At the r²SCAN ΔSCF on r²SCAN+rVV10 geometries level, an O atom (in C7H6O; bonded to C, and to Si of the surface) of reacted benzaldehyde (inserted into a surface Si-Si bond) on Cl/Si(100)-(2×1) (1 ML, one Cl per dimer atom) (surface coverage 0.85 nm⁻²) (remark: its lab check passed, but had no case like this; other products may be lower) shows a core-level O 1s binding energy (from the vacuum level of the adsorbate-free surface, calibrated to one measured line) of 537.28 eV.
At the r²SCAN+rVV10 with HSE06 band edges level, C on Cd's site in wurtzite CdS (space group P63mc) shows a transition level above valence band (+2/+1) of 0.94 eV, a transition level below conduction band (+2/+1) of 1.29 eV, a transition level above valence band (+1/0) of 2.00 eV and a transition level below conduction band (+1/0) of 0.23 eV.
According to harmonic transition-state theory on rev-vdW-DF2, the surface reaction cyclo[C(CH(CH3)2)CHCC(CH3)(O)CHCH](a) → cyclo[C(CH(CH2)(CH3))CHCC(CH3)(O)CHCH](a) + H(a) on the Ru(10-15) facet (remark: this method missed its lab check on barriers) has a log10 of the forward rate constant in s⁻¹ (200 °C) of 10.5, a log10 of the forward rate constant in s⁻¹ (300 °C) of 10.9, a log10 of the forward rate constant in s⁻¹ (400 °C) of 11.2 and a log10 of the backward rate constant in s⁻¹ (300 °C, per site at unit coverages) of 6.5.
According to LAK on r²SCAN geometries, an O atom (bonded to 1 In, 2 Ga and 1 Zn; to 1 In, 1 Ga and 1 Zn without the defect; 2.47 Å from the defect) at interstitial H (charge -1; as H on metal; nearest metals In at 1.8 Å, Ga at 2.1 Å, Ga at 2.6 Å, Ga at 2.8 Å and Ga at 2.8 Å) in amorphous InGaZnO4 (cooled at 3 K/ps) (remark: such values missed their lab check; a learned potential made the glass; usually not the lowest form at this charge; includes a lasting rearrangement of the glass) has a quadrupole coupling C_Q of ¹⁷O of 1.67 MHz.
At the CCSD(T)//PBE0-D3(BJ) level, the gas-phase reaction MoF3 → MoF2 + F shows a reaction enthalpy at 298 K of 521.4 kJ/mol.
According to r²SCAN+rVV10, a substrate-free ZrO2 film 6 cation layers thick, cut parallel to the (110) plane of the tetragonal P42/nmc crystal (hkl in the 3.6 × 3.6 × 5.2 Å cell setting, 1 HF/26 Å² adsorbed on each face) (remark: not checked against measurements; it may have no barrier to the lower form; sensitive to the arrangement of H; only metastable; the k-mesh can miss a band edge) has an ionisation energy (mean of both faces) of 7.73 eV, an electron affinity (mean of both faces) of 3.41 eV and a calculated band gap (counting any surface states) of 4.32 eV.
At the LAK ΔSCF on r²SCAN geometries level, an O atom (neighbours Ga at 1.82 Å (which has 4 O), Ga at 1.89 Å (4 O), Zn at 1.93 Å (4 O); 3.48 Å from the defect) at interstitial H (charge -1; as H on metal; nearest metals Zn at 1.7 Å, Zn at 1.7 Å, Zn at 2.8 Å, Ga at 2.8 Å and Zn at 3.1 Å) in a-GaZnO (Ga:Zn = 1:2) (remark: not checked against measurements; a learned potential made the glass; usually not the lowest form at this charge; without the cell's charged background, about 0.2 eV higher per unit of positive charge) shows a core-level O 1s binding-energy shift (relative to its element's mean in the defect-free film) of 0.07 eV.
At the ωB97M-V//r²SCAN+rVV10 level, the reaction [C6H5N]H* + Hf(NEtMe)4 → [C6H5N]Hf(NEtMe)3* + HNEtMe (Hf(NEtMe)4 = tetrakis(ethylmethylamido)hafnium) at a full inhibitor layer of aniline (bound by aniline + OH* → C6H6N* + H2O; 4.2 per nm²) on amorphous HfO2 with 6.7 OH per 100 Å² of surface (1.19 nm² periodic slab model) (remark: not checked against measurements; one patch of a glass that a learned potential made) shows a reaction energy (from the separated reactants to the adsorbed products) of 1.07 eV and a reaction energy (from the separated reactants to the separated products) of 0.78 eV.
According to optB88-vdW//PBE0-D3(BJ), the gas-phase reaction Al(Me-amd)Cl2 → AlCl2 + Me-amd (Me-amd: N,N'-dimethylacetamidinate) (remark: not checked against measurements) has a reaction enthalpy at 298 K of 479.6 kJ/mol.
According to ωB97X-D3(BJ), the reactant complex (RC) of the protolysis AlCl3(g) + HCOOH(g) → Al(HCOO)Cl2(g) + HCl(g) (total electron spin 0) has a H-Cl distance (bond that the reaction forms) of 2.02 Å and a H-Cl Mayer bond order (bond that the reaction forms) of 0.18.
According to rev-vdW-DF2, the reaction CH3N* → CH3* + N* on Mo(110) has a C-N distance in the transition state (breaking bond) of 2.06 Å, a magnitude of the transition state's imaginary frequency (rigid slab) of 577 cm-1, a net Bader charge on the adsorbate in the transition state of -1.14 e and a zero-point correction to the forward barrier of -0.12 eV.
At the LDA level, a parallel bilayer of BN midway between Ab Bc and Ab Ca stacking (4 GPa pressure applied perpendicular to the layers, first letter is the lowest site, anion sites in capitals) (remark: not checked against measurements) shows an energy (enthalpy) relative to Ab Bc stacking of 10.18 meV per unit cell and an interlayer spacing between the facing atomic planes of 3.006 Å.
At the HSE06 + Boltzmann transport with a constant mean free path level, PbTi2C MAX phase (r2SCAN-relaxed structure) (remark: the same calculation in r2SCAN missed its lab check; so anisotropic that a polycrystal's value can lie far from the mean) shows an ordinary weak-field Hall coefficient at 295 K (negative if electron-like) (field along a) of -2.48 ×10⁻¹⁰ m³/C, an ordinary weak-field Hall coefficient at 295 K (negative if electron-like) (field along c) of -2.06 ×10⁻¹⁰ m³/C and an ordinary weak-field Hall coefficient at 295 K (negative if electron-like) (averaged over directions) of -2.34 ×10⁻¹⁰ m³/C.
At the r²SCAN+rVV10//rev-vdW-DF2 level, SiCl2OH(ads) → SiClOH(ads) + Cl(ads) on hexagonal MoSi2(10-11) (Si termination) (remark: the same calculation in rev-vdW-DF2 missed its lab check) shows an activation barrier from the adsorbed reactant of 0.50 eV.
According to B3LYP-D4/C-PCM, the first transition state in the aqueous cleavage of the Ge-O bond of Ge(OH)3-OSi(OH)3 (a cluster model of SiGe's oxide) by HF (3 further explicit waters, etchant at 1 mol/L, associative path; at this point: Ge-F forms) has a Ge-O distance (bond to the leaving group) of 1.774 Å, a magnitude of the imaginary frequency of 132 cm-1, a Ge-F distance (forming bond) of 2.404 Å and an angle between the forming bond and the bond to the leaving group of 82 degrees.
At the ωB97X-D3(BJ) level, the gas-phase reaction SiCl4 + HN(CH3)2 → SiCl3N(CH3)2 + HCl shows an activation entropy at 298 K and 1 bar (from separated reactants, singlet path) of -166.6 J/(mol K) and a zero-point contribution to the activation enthalpy (from separated reactants, singlet path) of 3.2 kJ/mol.
At the r²SCAN with a full core hole level, the mean spectrum of 8 random O atoms in amorphous phase of In-Ga-Zn-O with 4:1:1 cation stoichiometry (sample 4, generated by quenching, no defect introduced, smeared by 1 eV, energy axis anchored to the peak position measured for ZnO) (remark: such values missed their lab check; a learned potential made the glass) shows an onset of the O K-edge absorption (where the cross-section reaches 0.25 Mb) of 531.84 eV, a centroid of the O K-edge absorption (over 528 to 548 eV) of 538.28 eV, a peak energy of the O K-edge absorption (1st of 2 peaks) of 533.9 eV and a peak energy of the O K-edge absorption (2nd of 2 peaks) of 538.0 eV.
According to r²SCAN, the Σ43 (556)[1-10] symmetric tilt grain boundary in bcc Nb (remark: not checked against measurements; a lower structure may exist) has a work of separation of 3.74 J/m².
According to harmonic transition-state theory on r²SCAN+rVV10//rev-vdW-DF2, the surface reaction OOH_ads → O2_ads + H_ads on single-crystal W(110) (remark: the same calculation in rev-vdW-DF2 missed its lab check on barriers; only an estimate, as no saddle converged) has a log10 of the forward rate constant in s⁻¹ (200 °C) of 11.2, a log10 of the forward rate constant in s⁻¹ (300 °C) of 11.5 and a log10 of the forward rate constant in s⁻¹ (400 °C) of 11.7.
At the transition-state theory on rev-vdW-DF2//r²SCAN+rVV10 level, the reaction Ru(CO)3(dmbd·H)* + H2 → RuH(CO)3(dmbd·H)* + H* (with that H on an atom that held the fragment) on methylated amorphous SiO2 (a model of SiOCH), with 2.8 Si-CH3 and 1.4 OH per nm², carrying the product of O-H* + Ru(dmbd)(CO)3 → O-Ru(CO)3(dmbd·H)* (cell footprint 1.45 nm², gas pressure set to 10 Pa) (remark: not checked against measurements; one patch of a glass that a learned potential made; the product can fall back, so it assumes a further step that takes 1 s; the slab may have a lower form; with estimated vibrations) shows a log10 of the net rate per site in s⁻¹, ignoring competing reactions (150 °C) of -16.9, a log10 of the net rate per site in s⁻¹, ignoring competing reactions (250 °C) of -15.6, a log10 of the net rate per site in s⁻¹, ignoring competing reactions (350 °C) of -14.8 and a log10 of the net rate per site in s⁻¹, ignoring competing reactions (450 °C) of -14.2.
At the PBEsol + Boltzmann transport with a constant mean free path level, CsCl-type ZnAg (r2SCAN-relaxed structure) (remark: the same calculation in r2SCAN missed its lab check; the mean Hall coefficient's sign depends on the scattering that is assumed) shows an ordinary weak-field Hall coefficient at 295 K (negative if electron-like) of 0.475 ×10⁻¹⁰ m³/C.
At the HSE06 level, a vacancy of C in 4H-SiC (space group P63mc) (in its lowest form at each charge) (remark: not checked against measurements) shows a transition level above valence band (+2/+1) of 1.70 eV, a pressure coefficient of the transition level's height above the valence band (+2/+1) of -6 meV/GPa and a pressure coefficient of the transition level's depth below the conduction band (+2/+1) of 8 meV/GPa.
At the ωB97M-V/C-PCM//B3LYP-D4 with no outer waters level, the stepwise complex formation equilibrium [CoCl3(H2O)3] + Cl⁻ ⇌ [CoCl4(H2O)2]⁻ + H2O in aqueous medium (remark: the same calculation in ωB97M-V/SMD missed its lab check; a closed shell was kept, though an open one is lower; a structure keeps a stray imaginary mode) shows a log10 of the binding constant at 25 °C of 3.0.
According to PBEsol ΔSCF on r²SCAN geometries, an Al atom (bonded to 4 O at 1.74 to 1.79 Å; 2.9 Å into the amorphous Al2O3 from the electrode's outer plane) in a stack of amorphous Al2O3 MIM capacitor with Pt(111) electrodes (remark: atoms' shifts narrowly missed their lab check; one small model of the interface; the shift's zero is unsure by a few tenths of an eV; the frozen core made Al's shifts 12% off in test molecules) has a core-level Al 2p binding-energy shift (relative to the mean line 3 to 5.5 Å from the metal in the amorphous Al2O3) of -0.39 eV, an initial-state part of the Al 2p shift (relative to the mean line 3 to 5.5 Å from the metal in the amorphous Al2O3) of -0.25 eV and a final-state (screening) part of the Al 2p shift (relative to the mean line 3 to 5.5 Å from the metal in the amorphous Al2O3) of -0.14 eV.
According to ωB97M-V//r²SCAN+rVV10, the reaction O-AlMe2* + H2O2 → O-AlMe(OMe)* + H2O (oxidant's insertion; following O-H* + AlMe3 → O-AlMe2* + CH4; the grafted Al is bonded to one O and one OH of the surface) on hydroxylated α-Al2O3(0001), with 15.3 bridging OH per nm² (1.37 nm² cell) (remark: not checked against measurements) has an adsorption energy before reaction (negative if bound) of -0.76 eV, a reaction energy (from the separated reactants to the separated products) of -4.08 eV, a reaction energy (from the separated reactants to the separated products, at the best site found) of -4.21 eV, a reaction energy (from the separated reactants to the adsorbed products, before desorption) of -4.77 eV and a desorption energy of the gaseous product of 0.69 eV.
At the r²SCAN+rVV10 level, the reaction Si-N + H2O → Si-OH + H-N of one molecule with one Si-N bond in a-Si2N2O (after reaction at a single typical 1.75 Å bond, target Si originally 4-fold coordinated by N, leaving N 3-fold by Si at 90° and 151° to the bond) (remark: a learned potential made the glass) shows a Bader charge of the attacked Si of 3.15 e, a Bader charge of the leaving N of -1.99 e, a Bader charge of the molecule's O of -1.46 e and a Bader charge of the transferred H of 0.44 e.
According to r²SCAN, a missing In atom adjacent to substitutional Zr on the In site in bixbyite indium oxide (in the lowest-energy configuration along its migration path) (remark: a rival form or path lies close; not checked against measurements) has a relaxation volume (charge -2, Fermi level at the valence band top) of 4.7 Å³ and a relaxation volume (charge -2, Fermi level at the conduction band bottom) of -6.1 Å³.
At the B2GP-PLYP-D3(BJ)//ωB97X-D3(BJ) level, the gas-phase dissociative electron attachment e⁻ + GeMe(NH2) → GeMe + NH2⁻ (remark: not checked against measurements) shows a thermochemical threshold energy at 0 K of 3.13 eV.
According to r²SCAN, Na_i in amorphous Si4O5N2 (charge 0 e, most stable site in each amorphous cell, cell-averaged) (remark: a learned potential made the glass; charge or spin leaves the guest in some cells) has a Bader charge of Na of 0.91 e and a net spin moment of 1 μB.
At the HSE06 on r²SCAN+rVV10 geometries level, polar orthorhombic (Pca21) Hf0.5Zr0.5O2 with Sc on 6.25% of the cation sites and compensating vacancies on 1.56% of the O sites ((001) film at 0% biaxial strain, one quasi-random Hf15Zr15Sc2O63 cell, uniform polarization reversal through the tetragonal structure) shows a calculated band gap (at the transition state) of 5.50 eV.
According to r²SCAN+rVV10, WF6 adsorbed on a free monolayer of WSe2 (coverage 0.66 per nm², intact) (remark: not checked against measurements; the gap nearly closes, so it's sensitive to the cell and method) has an adsorption energy (negative if bound) of -0.30 eV.
According to r²SCAN+rVV10//rev-vdW-DF2, AlHCl on Co(0001) (remark: the same calculation in rev-vdW-DF2 missed its lab check) has a formation energy (against Al(s) and HCl(g)) of -2.06 eV.